Calculated properties

Formula, Case, Theory, Remark, Result
hydroxylated anatase TiO2(001) surface (4.7 terminal OH/nm²), "Ti atom (in C4H11O3Ti; bonded to 3 O, and to 2 O of the surface) of the adsorbed product of the step O-Ti(OEt)3* + H2O → O-Ti(OH)(OEt)2* + EtOH (earlier: Ti(OEt)4 monomer binds at O-H and loses OEt as EtOH), coverage 0.78 per nm²", PBEsol ΔSCF on r2SCAN+rVV10 geometries, "its lab check passed, but had no case like this; the real surface's full reconstruction is left out; the product may have lower forms; less sure for a transition metal in a compound", core-level Ti 2p3/2 binding-energy shift (relative to the substrate's own line) -0.59 eV
pristine p(2×2)-reconstructed Ge(100) with buckled dimers, "Ti atom (in C6H18N3Ti; bonded to 3 N, and to Ge of the surface) of the adsorbed product of the step Ti(NMe2)4 → Ti(NMe2)3* + NMe2*, coverage 0.78 per nm²", HSE06 ΔSCF on r2SCAN+rVV10 geometries, "not checked against measurements; the product may have lower forms; less sure, as electrons probably drifted into a level that the hole pulls down; less sure for a transition metal in a compound", core-level Ti 2p3/2 binding-energy shift (relative to Ti bonded to 4 N in gaseous Ti(NMe2)4) -0.36 eV